compound  space group  case  functional  remark  result  expt.
3C-SiC  F-43m  +0.75% uniaxial strain along [110]  GGA-PBEsol  -  directionally averaged hole effective mass (harmonic mean) 0.491 mₑ; E_strained − E_unstrained 0.766 meV atom⁻¹; uniaxial normal stress (compression negative) 3.363 GPa  unstrained SiC (3C, F-43m): hole mass = 0.45 m_e
BaSrHf2O6  P4/mmm  -  revPBE  doubtful  directionally averaged hole effective mass (harmonic mean) 1.276 mₑ  -
MgCdSSe  P3m1, #156  under uniaxial strain of +2.4% in the [112̄0] direction  PBEsol+D3(BJ)  -  directionally averaged hole effective mass (harmonic mean) 0.468 mₑ  -
Sc₂GaAlO₆  P6̄m2, #187  under uniaxial strain of +0.8% in the [0001] direction  GGA-PBEsol  -  directionally averaged hole effective mass (harmonic mean) 1.162 mₑ; E_strained − E_unstrained 0.371 meV atom⁻¹; uniaxial normal stress (compression negative) 1.693 GPa  -
GeSi₂O₆  C222, #21  -  GGA-PBE  doubtful  directionally averaged hole effective mass (harmonic mean) 3.064 mₑ  -
HgInGaTe₄  I4̄, #82  +0.75% (001) biaxial strain  DFT-LDA  -  directionally averaged hole effective mass (harmonic mean) 0.134 mₑ  -
CdZn₄S₅  P3m1, #156  (0001) biaxial strain, ε_∥ = +2%, ε_⊥ = 0  r²SCAN  -  directionally averaged hole effective mass (harmonic mean) 0.682 mₑ; E_strained − E_unstrained 7.683 meV atom⁻¹; average in-plane normal stress (+ tensile, − compressive) 2.989 GPa  -
GeSi₃O₈  C2, #5  uniaxial [100] strain of -2.4%, laterally clamped  DFT-LDA  -  directionally averaged hole effective mass (harmonic mean) 2.422 mₑ  -